Simulation summary

We ran TASK on O vacancy with added N near the amorphous Al2O3/amorphous InGa3Zn2O8 interface (1.1 Å into the a-InGa3Zn2O8 from interface 1) (remark: one site in one model; the glass itself may hold the carrier; includes a wider rearrangement of the stack; an unsure charge correction; its depth differs with its charge; the same calculation in HSE06 missed its lab check) and found that its Et − Ev (+4/+3), a-InGa3Zn2O8 is 0.70 eV.